With HSE06, we obtain for B on C's site next to Sc on Si's site in 4H-SiC (P63mc) (4H polytype, charge -1, spin 1/2, on the hexagonal site of C and the quasi-cubic site of Si, about Cs symmetry, nucleus: C with 4 Si at 1.86 to 1.90 Å, 2.82 Å from the atom with the most spin, mean of 2 alike) a carbon-13 contact hyperfine coupling of 25.4 MHz, an axial component b of the carbon-13 hyperfine tensor (A∥ = a + 2b) of 4.35 MHz, a N↑ − N↓ in the atom's Voronoi cell of 0.044 electrons, a N_s↑ − N_s↓ in the atom's PAW sphere of 0.004 electrons and a PAW-sphere p spin population of the atom of 0.022 electrons.

Calculations on the Si–vacancy pair (VC–SiC) in diamond (C) (charge -1, spin 1/2, about C2h symmetry, nucleus: C with 4 C at 1.52 to 1.56 Å, 1.52 Å from the atom with the most spin, mean of 4 alike) with PBEsol on HSE06 geometries yield a carbon-13 contact hyperfine coupling of -3.00 MHz, an axial component b of the carbon-13 hyperfine tensor (A∥ = a + 2b) of 1.85 MHz and a N↑ − N↓ in the atom's Voronoi cell of 0.010 electrons.